1. BaHN in I4mm: PBEsol+D3(BJ) mean electronic relative permittivity 5.094, long-wavelength refractive index (mean over directions) 2.257, birefringence (extraordinary less ordinary index) -0.134
2. ordered AlP0.25As0.25Sb0.5 in Pmm2: DFT (PBEsol) (remark: doubtful) mean electronic relative permittivity 10.66, mean lattice thermal conductivity at 300 K 21.53 W/(m K), mean lattice thermal conductivity at 300 K with a single isotope of each element 21.74 W/(m K), long-wavelength refractive index (mean over directions) 3.265